DFT results

r2SCAN+rVV10 predicts that the reaction Si-C + HCl → Si-Cl + H-C of one molecule with one Si-C bond in hydrogenated amorphous silicon carbonitride (SiCN:H) with 39% H (modelled as Si36N22C28H54) (lowest found in a search over such bonds) (remark: barely checked against measurements; the glass is a bond-switching model; probably about 0.2 eV too low, to judge by coupled cluster on molecules; the molecule may have easier ways to react) has a TS energy (relative to the isolated molecule and bare glass) of -0.07 eV.
transition-state theory on optB88-vdW//r2SCAN+rVV10 gives MoF6 adsorbed on a full inhibitor layer of acetylacetone (enol) (bound by Hacac → C5H7O2* + H*; 0.7 per nm²) on a-SiO2 with an OH site density of 4.1 sites/nm² (in-plane cell area 1.45 nm²) (remark: not checked against measurements; one patch of a glass that a learned potential made; the slab has a lower form; with estimated vibrations) an Arrhenius parameter E_a of molecular desorption at 400 °C of 0.70 eV, a log10 of the molecular desorption rate constant in s⁻¹ at 250 °C of 8.5, a log10 of the molecular desorption rate constant in s⁻¹ at 400 °C of 10.1 and a log10 of the molecular desorption rate constant in s⁻¹ at 550 °C of 11.0.
harmonic transition-state theory on optB88-vdW//rev-vdW-DF2 gives the reaction Al(Me-amd)* → Al* + Me-amd* on Al-terminated θ-CuAl2(001) precovered with 10.9 Al per nm² (1.46 nm² cell, Me-amd: N,N'-dimethylacetamidinate) (remark: the same calculation in rev-vdW-DF2 missed its lab check on clean surfaces' barriers; an adsorbed state may be short-lived; the saddle has no imaginary mode on a rigid slab; the surface itself rearranges) a base-10 logarithm of the per-site reverse rate constant in s⁻¹ at 300 °C and unit coverages of 6.8.
r2SCAN molecular dynamics gives the Mg primary knock-on atom (PKA) in MgO [No. 225] (primary knock-on atom with 6 bonds to O, directed along [0.39 -0.47 -1], 32° from head-on with a bonded neighbor, aimed 1.1 Å wide of the O atom 1.8 Å ahead, 184-atom system at 0 K) (remark: this method missed its lab check in oxides; from the kinematics of one head-on collision with a free atom) a lowest H ion impact energy that can deliver the threshold recoil for any residual damage of 386 eV, a lowest He ion impact energy that can deliver the threshold recoil for any residual damage of 121 eV, a lowest B ion impact energy that can deliver the threshold recoil for any residual damage of 69.2 eV, a lowest F ion impact energy that can deliver the threshold recoil for any residual damage of 59.9 eV, a lowest Ar ion impact energy that can deliver the threshold recoil for any residual damage of 62.7 eV and a lowest As ion impact energy that can deliver the threshold recoil for any residual damage of 79.8 eV.
LAK on r2SCAN geometries predicts that a Zn atom (bonded to 4 O; 3.88 Å from the defect) at an O vacancy (charge 0; the missing O was bonded to 1 In, 1 Ga and 2 Zn; nearest metals In at 1.4 Å, Zn at 1.8 Å, Zn at 2.6 Å, Ga at 3.0 Å and Ga at 3.6 Å) in a-In–Ga–Zn–O with cation ratio In:Ga:Zn = 3:1:2 (remark: such values missed their lab check; a learned potential made the glass) has a C_Q (e²qQ/h) of ⁶⁷Zn of -14.1 MHz.
rev-vdW-DF2 gives Mo(110) with adsorbed SF4 and no other surface species or termination layer (coverage 0.89 per nm², reacted: split into S (on Mo) and 4 × F (on Mo), 4 S-F bonds opened) (remark: the same calculation in r2SCAN+rVV10 missed its lab check; other products may be lower) an adsorption energy of the reacted state relative to the gas-phase molecule (negative if exothermic) of -11.19 eV.
ωB97M-V//ωB97X-D3(BJ) predicts that the gas-phase dissociative ionization e⁻ + SiMe(NCO) → SiMe + NCO⁺ + 2 e⁻ (remark: not checked against measurements) has a thermodynamic threshold (T = 0 K) of 16.53 eV.
scalar-relativistic PBE0 gives an isolated pair of neutral Ni and Lu atoms (lowest electronic state found, relative to the separate atoms) (remark: not checked against measurements) an interaction energy ΔE_int at 0.3 Å of 10816.7 eV, an interaction energy ΔE_int at 0.35 Å of 7140.8 eV, an interaction energy ΔE_int at 0.4 Å of 4800.0 eV, an interaction energy ΔE_int at 0.45 Å of 3325.3 eV, an interaction energy ΔE_int at 0.5 Å of 2370.5 eV and an interaction energy ΔE_int at 0.6 Å of 1267.4 eV.
r2SCAN+rVV10//rev-vdW-DF2 gives the reaction WBr5* + SiI3* → WBr4* + SiBrI3* on Si-terminated tetragonal WSi2(112) (remark: the same calculation in rev-vdW-DF2 missed its lab check; only an estimate, as no saddle converged) an activation energy relative to the separately adsorbed reactants of 1.13 eV.
LAK on r2SCAN geometries predicts that an O atom (bonded to 2 In and 2 Zn at 1.91 to 2.27 Å) in a-In–Ga–Zn–O with cation ratio In:Ga:Zn = 2:1:3 (sample 1, generated by quenching, no defect introduced) (remark: such values missed their lab check; a learned potential made the glass) has an electric quadrupole coupling constant C_Q of the O-17 nucleus of -2.40 MHz.
scalar-relativistic MP2 predicts that the H + Cs system (two neutral atoms in free space) (lowest electronic state found, relative to the separated-atom limit) (remark: not checked against measurements) has an interaction energy ΔE_int at 1.3 Å of 5.614 eV, an interaction energy ΔE_int at 1.4 Å of 3.675 eV, an interaction energy ΔE_int at 1.5 Å of 2.247 eV, an interaction energy ΔE_int at 1.6 Å of 1.175 eV, an interaction energy ΔE_int at 1.8 Å of -0.245 eV and an interaction energy ΔE_int at 2 Å of -1.033 eV.
DFT-LDA gives t-Hf0.5Zr0.5O2:Sc (P42/nmc) with 6.25% Sc on the cation sublattice and 1.56% charge-compensating V_O on the O sublattice (epitaxially strained to the (111) plane of the polar phase at -2% biaxial strain, in its own lowest-energy orientation, single Hf15Zr15Sc2O63 SQS) (remark: not checked against measurements) an orientationally averaged ε_∞ of 5.36.
r2SCAN+rVV10 gives BCl3 adsorbed at a hydroxylated wurtzite ZnO(0001) surface bearing 5.6 OH in bridging sites per nm² (undissociated, 0.92 molecules/nm²) (remark: not checked against measurements; the slab has an unscreened polarization field; at best metastable, as a reacted form is lower in r2SCAN+rVV10; a bond of the surface opens) an E_slab+ads − E_slab − E_ads,free of -2.83 eV.
r2SCAN on r2SCAN+rVV10 geometries gives a B atom (bonded to 3 F, and to O of the surface) of intact adsorbed BF3 on Al2O3 (amorphous, 7.2 surface OH per nm²) (coverage 0.90 × 10¹⁴ cm⁻²) (remark: one small patch, and a learned potential made the glass; the surface is metastable, as it has a lower form; a bond of the surface opens) a net Bader charge of the boron atom in the ground state of 2.46 e, a Bader charge of B with the core hole (hole charge included) of 2.33 e and a core-hole-induced increase in the adsorbate's Bader electron count (overestimates CT) of 0.40.
RPBE-D3//r2SCAN+rVV10 predicts that adsorbed COS on hydroxylated anatase-TiO2(001), 4.7 terminal OH/nm² (undissociated, 0.78 molecules/nm²) (remark: not checked against measurements; the real surface's reconstruction is left out) has an E_slab+ads − E_slab − E_ads,free of -0.36 eV.
DFT (r2SCAN) predicts that a vacancy–H defect pair (Vac(B)–H(i)) in zinc blende BN (ground-state structure at each charge state q) (remark: not checked against measurements) has an Ω_rel for q = -1 with E_F at the valence-band maximum of 2.3 Å^3, a relaxation volume in charge state -1 with the Fermi level at the conduction band minimum of 1.8 Å^3, a min. slope of formation energy vs. (001) biaxial tensile strain across orientational variants of the defect, q = -1, E_F = VBM of -127 meV/%, a maximum dE_f/dε over defect orientations for biaxial tensile strain in the (001) plane, q = -1, E_F at the VBM of -70 meV/%, a dE_f/dε for uniaxial stress ∥ [110] (ε > 0 in tension, q = -1, E_F = E_VBM, min. over orientations) of -89 meV/% and an upper limit over orientations of the formation energy vs. tensile strain slope, uniaxial stress along [110], charge -1, Fermi energy at the valence band edge of -27 meV/%.
LAK on r2SCAN geometries predicts that 4H-SiC (P63mc) with B on 1.56% of the Si sites (7.6×10²⁰ cm⁻³) (periodic array of neutral dopants, site beside 4 C (hexagonal), at the undoped r2SCAN lattice, site symmetry 3m, no spin-orbit coupling) (remark: the same calculation in HSE06 missed its lab check; another form is close in energy, and other methods may prefer it) has a calculated doping-induced band gap change between the host-like band edges of -0.040 eV.
hybrid DFT (HSE06) predicts that O on S's site next to Ta on Mo's site in 2H-MoS2 [P63/mmc] (2H polytype, at the measured lattice, charge -1, Cs symmetry, local vibrational mode: the 3rd highest of 3) (remark: may lie within the host's longitudinal optical band) has a harm. freq. of 494 cm⁻¹.
rev-vdW-DF2//r2SCAN+rVV10 predicts that initially clean Ge(100)-p(2×2) with buckled dimers after adsorption of 1.6 HF molecules per nm² (1.28 nm² slab cell) (remark: r2SCAN+rVV10 missed its lab check on level shifts) has a surface-modification-induced change in vacuum level relative to the electrostatic potential at the slab center of 0.58 eV.
r2SCAN+rVV10 predicts that the band of the bend of CH bonded to two C and Ru (mixed with the bend of NH bonded to C and Ru; the 3rd highest in wavenumber of 7 such; one mode per cell) at the reacting site after the step aniline → NHPh* + H* (aniline dissociates at a bond to H) on bare (0001)-oriented Ru (1.0 nm² per periodic cell) (remark: such values missed their lab check in r2SCAN+rVV10; the product may have lower forms) has a harm. freq. of 1296 cm⁻¹ and a vibrational wavenumber in the harmonic approximation with hydrogen exchanged for deuterium of 1017 cm⁻¹.
DD-PBE0 on HSE06 geometries gives B on C's site next to B on C's site in 4H-SiC [P63mc] (4H polytype, charge +1, spin 1/2, on the quasi-cubic site of C and the quasi-cubic site of C, about C1 symmetry, nucleus: C with 4 Si at 1.88 to 1.90 Å, 3.24 Å from the atom with the most spin) (remark: probably depends on the cell's size) an A_iso(¹³C) of 3.47 MHz, a dipolar ¹³C hyperfine coupling constant T (A∥ = a_iso + 2T) of 4.79 MHz and a Voronoi spin population of the atom of 0.041 electrons.
PBE0-D3(BJ)//ωB97X-D3(BJ) predicts that the dissociation of an isolated RuCl2Br2 molecule into RuCl2Br and Br⁻ upon capture of a free electron (remark: not checked against measurements) has a thermodynamic threshold (T = 0 K) of -1.29 eV.
DFT (r2SCAN) predicts that O at an interstitial site in amorphous In-Ga-Zn oxide (In:Ga:Zn = 5:1:3 at. ratio) (at a site where it rests at charge 0 as a peroxide ion, with O bonded to In at 2.17 Å, In at 2.21 Å, and O bonded to Zn at 2.00 Å, Zn at 2.07 Å, Zn at 2.19 Å) (remark: a learned potential made the glass; not checked against measurements, and a related check on crystals missed; a single hole may be bound too weakly; one site in one model) has a (1-/0) defect level below the bottom of the conduction band of 0.89 eV, a (2-/1-) defect level below the bottom of the conduction band of 0.69 eV, a (1-/0) defect level above the top of the valence band of 0.20 eV and a (2-/1-) defect level above the top of the valence band of 0.39 eV.
r2SCAN+rVV10 predicts that a cluster of 3 Rh atoms on the bare GaAs(110) surface (lowest-energy motif found, surface reactions not excluded) (remark: an atom lies within the surface; it reacts with the surface, and a lower structure may well be missing; the program warned about an electronic state) has a minimum Rh–Rh distance within the cluster of 2.73 Å, a d_min to surface As of 2.29 Å, a Q_Bader of the cluster of -1.32 e, a net spin magnetization of the cluster by Hirshfeld partitioning of 0.4 μ_B and an E_adh (vs. isolated cluster at its as-adsorbed geometry, positive if bound) of 11.61 eV.
r2SCAN+rVV10 gives a free-standing HfO2 slab (parent phase: polar orthorhombic Pca21, orientation: (001), cation layers: 6) ([001] polar axis, fluorine replacing oxygen 2 for 1, 2 O replaced per 26 Å² on each face, face polarity from the unrelaxed cut) (remark: not checked against measurements; the film left that phase as it relaxed, and what it became depends on the search; rough, as the bare film leaves this phase) a formation energy of the F-substituted slab from the clean slab and HF with loss of H2O, per O replaced by 2 F (negative if favourable) of -2.717 eV.
RPBE ΔSCF on r2SCAN+rVV10 geometries predicts that an O atom (bonded to Ru, and to Ti of the surface; one of 4 alike) of intact adsorbed RuO4 on bare TiN(100) (coverage 0.86 per nm²) (remark: its lab check passed, but had no case like this; partly dissociated, with a bond stretched by over 18%) has an E_B(O 1s) (E_F = 0, calibrated to one experimental line) of 529.37 eV.
HSE06//r2SCAN+rVV10 predicts that Si(100)-(2×1), with one H on each dimer atom, after adsorbing 1.7 HCl per nm² (1.18 nm² cell) (remark: a rebuilt layer, which a real surface needn't reach; r2SCAN+rVV10 missed its lab check on level shifts) has a surface-modification-induced change in vacuum level relative to the electrostatic potential at the slab center of 0.41 eV.
DFT (r2SCAN) predicts that an O atom (bonded to 3 In and 1 Ga; 2.91 Å from the defect) at interstitial H (charge -1; as a hydroxyl; nearest metals Ga at 2.4 Å, Ga at 2.7 Å, In at 2.7 Å, Ga at 2.8 Å and Ga at 3.1 Å) in a-In–Ga–Zn–O with cation ratio In:Ga:Zn = 2:1:1 (remark: not checked against measurements; a learned potential made the glass; the structure isn't a minimum in HSE06; it may ionize in a larger cell; metals trap two of the electrons, and in HSE06 such forms are almost never as stable as charge +1; without the cell's charged background, about 0.2 eV higher per unit of positive charge; with the core hole its sign may differ) has an O 1s binding energy shift in the initial-state approximation, relative to the O mean in the pristine film of 0.05 eV and a change in the atom's initial-state O 1s binding energy on introducing the defect of -0.39 eV.
r2SCAN+rVV10 gives W4/Ti(0001) (most favorable adsorption geometry found, cluster unreacted with the surface) (remark: this method missed its lab check; the slab's magnetism may be an artefact) an energy per atom to break the cluster up completely into isolated adatoms on the surface of 1.10 eV, a per-atom energy with the bulk metal as zero of 1.77 eV, a binding energy per atom relative to free atoms (positive = bound) of 6.59 eV and a fragmentation energy into adsorbed clusters of 2 and 2 atoms of 2.24 eV.
r2SCAN with half a core hole predicts that an O atom (neighbours Zn at 1.88 Å (which has 4 O), Zn at 2.00 Å (5 O), In at 2.13 Å (7 O), Zn at 2.32 Å (5 O)) in amorphous In-Ga-Zn oxide (In:Ga:Zn = 5:1:6) (defect-free, quenched sample 1, 1 eV broadening, energy scale calibrated to ZnO's measured peak) (remark: not checked against measurements; a learned potential made the glass) has a X-ray absorption cross-section σ at O K-edge peak 1 of 2 of 1.05 Mb and an O K-edge absorption cross section at the 2nd of 2 peaks of 0.88 Mb.
transition-state theory on rev-vdW-DF2//r2SCAN+rVV10 gives the reaction HfCl4 → HfCl3* + Cl* at a full inhibitor layer of acetylacetone (enol) (bound by Hacac → C5H7O2* + ½ H2; 2.7 per nm²) on bare (110) face of tungsten (surface cell area 1.48 nm², p = 10 Pa) (remark: not checked against measurements; from a constrained structure, not a true saddle; the product can fall back, so it assumes a further step that takes 1 s; the top may be a constrained point on the way into the layer; with estimated vibrations) a log10 of net reaction events per site per second at 150 °C, disregarding competing reactions of -14.4, a log10 of net reaction events per site per second at 250 °C, disregarding competing reactions of -14.4 and a log10 of net reaction events per site per second at 350 °C, disregarding competing reactions of -14.3.
rev-vdW-DF2//r2SCAN+rVV10 predicts that the reaction In(Me2amd)3* + 3 H* (on O) → In vacancy holding 3 H + In(Me2amd)3(g) (Me2amd = N,N'-dimethylacetamidinate) at a top In atom (originally bonded to 5 O) on bare bixbyite In2O3(111) (1.78 nm² cell) (remark: not checked against measurements; a state may be metastable) has an E_des(etch product) of 2.61 eV.